Zn2Ag3Ba2 in No. 12; DFT-r2SCAN; mean Bader charge (Ba) 1.18 e; mean Bader charge (Ag) -0.60 e; mean Bader charge (Zn) -0.28 e
PtRhY2 in No. 26; DFT-r2SCAN; mean Bader charge (Y) 1.68 e; mean Bader charge (Rh) -1.57 e; mean Bader charge (Pt) -1.79 e